[r2SCAN+D3(BJ)-ATM] Zr6MoRh [I4/mmm]: DOS near E_F (about ±0.2 eV) = 0.995 states/eV per atom
[DFT (LDA)] Sc2SbS [R3m, #160]: DOS near E_F (about ±0.2 eV) = 0.656 states/eV per atom, Fermi-surface average of v_F = 3.202 10⁵ m/s
[hybrid DFT (HSE06)] InCu2Lu2(101) surface [P4/mbm, #127], 9.8 Å thick (remark: doubtful): DOS near E_F (about ±0.2 eV) = 0.518 states/eV per atom
[hybrid DFT (HSE06)] FeV3Nb2(10-10) surface [P6_3/mmc, #194], 8.6 Å thick: DOS near E_F (about ±0.2 eV) = 0.771 states/eV per atom
[hybrid DFT (HSE06)] Y4MgTe5(100) surface [I4/m, #87], 9.6 Å thick: DOS near E_F (about ±0.2 eV) = 0.408 states/eV per atom
[DFT-PBEsol] In2CuAu6(110) surface [P4_2/mnm, #136], 12.5 Å thick: DOS near E_F (about ±0.2 eV) = 0.328 states/eV per atom
[hybrid DFT (HSE06)] V5TaC4, thin (100)-oriented layer, about 12 Å thick, orientation given in the ordered crystal's axes, with tungsten in place of the outermost vanadium: DOS near E_F (about ±0.2 eV) = 0.408 states/eV per atom
[hybrid DFT (HSE06)] Sr2Sb2Te, thin (101)-oriented layer, about 12 Å thick, orientation given in the ordered crystal's axes, with niobium in place of the outermost antimony: DOS near E_F (about ±0.2 eV) = 0.481 states/eV per atom
[r2SCAN+rVV10] BiSnCuCo(11-20) surface [P3m1, #156], 4.1 Å thick (remark: doubtful): DOS near E_F (about ±0.2 eV) = 0.534 states/eV per atom
[vdW-DF-C09] AlIrLu(10-10) surface [P-62m, #189], 6.0 Å thick (remark: doubtful): DOS near E_F (about ±0.2 eV) = 0.534 states/eV per atom
[DFT-PBEsol] Sn4Pt2Mn(0001) surface [R-3m, #166], 9.1 Å thick: DOS near E_F (about ±0.2 eV) = 0.451 states/eV per atom, spin polarization near E_F = 20.90 %, largest atomic spin magnetic moment = 3.443 μ_B
[HSEsol] Ti2ZrHf6(10-10) surface [P6/mmm, #191], 8.4 Å thick: DOS near E_F (about ±0.2 eV) = 0.586 states/eV per atom
[DFT (r2SCAN)] Fe6Co [R-3], (11-20) surface, 5.2 Å film: DOS near E_F (about ±0.2 eV) = 0.774 states/eV per atom, spin polarization near E_F = -66.88 %, largest atomic spin magnetic moment = 3.010 μ_B
[DFT-PBEsol] PtSi, thin (110)-oriented layer, approx. thickness 8 Å, Ge instead of the outermost Si: DOS near E_F (about ±0.2 eV) = 0.458 states/eV per atom
[WC] ScCu2Si [Cmcm]: DOS near E_F (about ±0.2 eV) = 0.417 states/eV per atom
[hybrid DFT (HSE06)] Zn4Ag3Pt [P4/mmm, #123]: DOS near E_F (about ±0.2 eV) = 0.255 states/eV per atom
[DFT (r2SCAN)] Au8Pd(110) surface [I4/mmm, #139], 6.1 Å thick (remark: doubtful): DOS near E_F (about ±0.2 eV) = 0.320 states/eV per atom
[r2SCAN+SOC] SrBa(111) surface [Fd-3m, #227], 11.0 Å thick: DOS near E_F (about ±0.2 eV) = 1.630 states/eV per atom
[r2SCAN+rVV10] Mo2WGe6 [Fmmm, #69]: DOS near E_F (about ±0.2 eV) = 0.160 states/eV per atom
[DFT (r2SCAN)] CoSc2Mg [P4/mmm, #123]: DOS near E_F (about ±0.2 eV) = 0.407 states/eV per atom, spin polarization near E_F = 38.75 %, largest atomic spin magnetic moment = 1.260 μ_B
[DFT (r2SCAN)] AlY, thin (001)-oriented layer, approx. thickness 11 Å, Ga instead of the outermost Al: DOS near E_F (about ±0.2 eV) = 0.737 states/eV per atom
[MGGAC] FeMoTa2(110) surface [Fm-3m, #225], 6.6 Å thick (remark: doubtful): DOS near E_F (about ±0.2 eV) = 0.809 states/eV per atom
[DFT-PBEsol] CrTi4Ge3(101) surface [I4/mcm, #140], 6.6 Å thick (remark: doubtful): DOS near E_F (about ±0.2 eV) = 1.095 states/eV per atom, spin polarization near E_F = 2.09 %, largest atomic spin magnetic moment = 2.046 μ_B
[HISS] NiTiSi(10-10) surface [P-62m, #189], 5.2 Å thick: DOS near E_F (about ±0.2 eV) = 0.424 states/eV per atom
[DFT (r2SCAN)] RuNi5 [Pmmn], (010) surface, 3.7 Å film: DOS near E_F (about ±0.2 eV) = 0.974 states/eV per atom, spin polarization near E_F = -59.14 %, largest atomic spin magnetic moment = 1.574 μ_B
[DFT (r2SCAN)] AlCu4(100) surface [P2_1/m, #11], 8.4 Å thick: DOS near E_F (about ±0.2 eV) = 0.361 states/eV per atom
[DFT (r2SCAN)] SrMg4 [I4/m]: DOS near E_F (about ±0.2 eV) = 0.439 states/eV per atom
[MS0] Pt6Ga8Si [R-3], (10-11) surface, 11.7 Å film: DOS near E_F (about ±0.2 eV) = 0.301 states/eV per atom
[DFT (LDA)] PdPt2B [Cmcm, #63]: DOS near E_F (about ±0.2 eV) = 0.473 states/eV per atom
[mBEEF] In2NiY(001) surface [Cmcm, #63], 14.5 Å thick: DOS near E_F (about ±0.2 eV) = 0.683 states/eV per atom
[HSEsol] MnCo2Ga3 [P4/mmm], (110) surface, 3.9 Å film: DOS near E_F (about ±0.2 eV) = 0.251 states/eV per atom, spin polarization near E_F = -19.59 %, largest atomic spin magnetic moment = 4.159 μ_B
[DFT (LDA)] NbSiSb(100) surface [P4/nmm, #129], 3.6 Å thick: DOS near E_F (about ±0.2 eV) = 1.195 states/eV per atom